Computed values

With rev-vdW-DF2, we obtain for an ordered monolayer of the phosphonic acid C12H11O3P (R-PO(OH)2 → RPO3H* + H*, R = biphenyl-4-yl, H* on a surface anion) on clean monoclinic HfO$_2$(001) (coverage 2.53 molecules nm⁻², 2 per surface cell) (remark: this kind of calculation missed its lab check; protons moved, so the layer isn't quite the equation's product; includes a rearrangement of the surface) a SAM thickness (uncoated surface's top atom to molecules' top atom, H atoms excluded) of 6.7 Å.
With RPBE-D3//r2SCAN+rVV10, we obtain for NEt3 adsorbed on amorphous SiO2 with 4.1 OH per nm² (adsorbed as the whole molecule, 0.69 per square nanometre) (remark: the same calculation in r2SCAN+rVV10 missed its lab check; one small patch, and a learned potential made the glass; the surface is metastable, as it has a lower form; at best metastable, as a reacted form is lower in r2SCAN+rVV10) an adsorption energy, defined as E(adsorbate/surface) − E(surface) − E(free adsorbate) of -1.03 eV.
With r2SCAN+rVV10//rev-vdW-DF2, we obtain for RuO* → Ru* + O* on Ru(0001) (remark: the same calculation in rev-vdW-DF2 missed its lab check) an E$_a$ from the adsorbed reactant of 0.27 eV.
Calculations on the gas-phase dissociative electron attachment e⁻ + SnCl2(NCMe) → SnCl2⁻ + MeCN (NCMe: acetonitrile) with PBE0-D3(BJ)//ωB97X-D3(BJ) (remark: not checked against measurements) yield a thermodynamic energy threshold E$_{thr}$ at 0 K of -1.00 eV.
With r2SCAN+rVV10, we obtain for a Pca2_1 ZrO$_2$ (011) slab in vacuum (8 cation layers) (polar axis c, positive face has 1 O swapped out for N and negative face gains an equal number of H⁺ per 38 Å² cell) (remark: not checked against measurements) a mean cation q$_{Bader}$ (cation layer 7 from the +P face) of 2.69 e and a mean cation q$_{Bader}$ (cation layer 8 from the +P face) of 2.62 e.
Calculations on the [Al(CH$_4$N$_2$O)(H$_2$O)$_5$]³⁺ complex in water (octahedral, singlet, ligand bound by 1 carbonyl O; ligand, in any protonation state: urea) with B3LYP-D4/C-PCM with no outer waters yield a largest harmonic vibrational wave number ν̃ of 3801 cm^-1.
With PBEsol on rescaled r2SCAN geometries, we obtain for Mo (space group Im-3m) (remark: not checked against measurements) a bulk ballistic conductance per unit area along [110] at 300 K of 1.23 ×10¹⁵ S/m².
With B3LYP-D4/C-PCM, we obtain for the first transition state in the aqueous cleavage of the Si-N bond of Si(OH)2-NH in the ring Si(OH)2NH(SiH2NH)2 (a cluster model of silicon nitride) by HF2⁻ (3 further explicit waters, etchant at 1 mol/L, associative path; at this point: Si-F forms) a d(Si–N) for the bond to the leaving group of 1.832 Å, an imaginary frequency magnitude of 162 cm^-1, a silicon–fluorine separation along the forming bond of 2.234 Å and an angle between the incoming and leaving groups at the reaction center of 80 degrees.
With HSE06 hybrid DFT, we obtain for As on Ga's site in zinc-blende GaAs (space group F-43m) (charge +1, spin 1/2, about Td symmetry, nucleus: As with 3 Ga at 2.47 to 2.48 Å and 1 As at 2.54 Å, with the most spin, mean of 4 alike) (remark: the isotropic part lacks core polarization; in a test radical the isotropic part was over 25% off the all-electron value) an arsenic-75 hyperfine tensor eigenvalue with the smallest absolute value of 95.3 MHz, an arsenic-75 hyperfine tensor eigenvalue with the middle absolute value of 95.3 MHz and a ⁷⁵As hyperfine principal component A$_{zz}$ (largest in magnitude) of 262 MHz.
Calculations on perovskite SrTiO$_3$ with 1 Ti replaced by Hf in a supercell of 4 formula units ((111) film coherently strained to SrRuO$_3$, space group P1) with HSE06 on r2SCAN+rVV10 geometries (remark: not checked against measurements; for one orientation of the dopants) yield a computed bandgap energy of 3.63 eV.
Calculations on one Cu atom on free-standing monolayer h-BN with a six-atom hole (one ring) with RPBE on r2SCAN+rVV10 geometries (remark: the same calculation in r2SCAN+rVV10 missed its lab check) yield a depth of the deepest binding site below the free-atom energy (positive if bound) of 3.34 eV and an energy at the global minimum site vs. adatom on the pristine sheet of -3.46 eV.
With transition-state theory on rev-vdW-DF2//r2SCAN+rVV10, we obtain for the etch step (*Si)2(*SiH)Si(OH) + HF(g) → (*Si)(*SiH)SiF(OH) + *SiH (HF breaking the Si-Si back bond) on Si(100)-(2×1):H with one H per dimer atom (cell area 1.18 nm²) (remark: r2SCAN+rVV10 missed its lab check on barriers; a lower path may exist) a log10 reaction rate (s⁻¹ per free site, from gas, 1 Torr, 25 °C) of -16.2, a log10 reaction rate (s⁻¹ per free site, from gas, 1 Torr, 250 °C) of -8.2, a log10 reaction rate (s⁻¹ per free site, from gas, 1 Torr, 600 °C) of -3.8, a log10 of the rate constant in s⁻¹ for reaction from the adsorbed state at 25 °C of -14.3, a log10 of the rate constant in s⁻¹ for reaction from the adsorbed state at 250 °C of -2.9 and a log10 of the rate constant in s⁻¹ for reaction from the adsorbed state at 600 °C of 3.1.